Co(Me-amd)2 adsorbed on Co/Si-terminated CoSi(100) precovered with 5.1 CH3 per nm² (1.56 nm² cell, Me-amd: N,N'-dimethylacetamidinate) was studied in rev-vdW-DF2, where its shortest bond from adsorbate Co to surface Si equals 2.21 Å, its shortest bond from adsorbate Co to surface Co equals 2.46 Å, its shortest bond from adsorbate N to surface Co equals 1.98 Å, its shortest bond from adsorbate N to surface Si equals 1.89 Å, its longest Co-N bond length within the adsorbate equals 2.15 Å and its longest C-N bond length within the adsorbate equals 1.48 Å.
Co(tmeda)Cl2 adsorbed on Si-terminated CoSi2(111) precovered with 6.1 Co per nm² (1.49 nm² cell, tmeda: tetramethylethylenediamine) was studied in rev-vdW-DF2 (remark: an adsorbed state may be short-lived), where its shortest bond from adsorbate Co to surface Si equals 2.36 Å, its shortest bond from adsorbate Co to surface Co equals 2.57 Å, its shortest bond from adsorbate Cl to surface Co equals 2.23 Å, its shortest bond from adsorbate Cl to surface Si equals 2.72 Å, its longest Co-N bond length within the adsorbate equals 2.27 Å and its longest C-N bond length within the adsorbate equals 1.48 Å.